Simulation summary

Li₂MoO₃(TeO₃) (P2₁/c) | PBEsol | a-axis length: 5.338 Å | unit cell dimension b: 13.065 Å | cell parameter along the c axis: 8.414 Å | unit cell parameter beta: 124.96 deg
K₃Ta₂AsSe₁₁ (Cc) | revPBE | a-axis length: 15.631 Å | unit cell dimension b: 14.066 Å | cell parameter along the c axis: 10.414 Å | unit cell parameter beta: 98.02 deg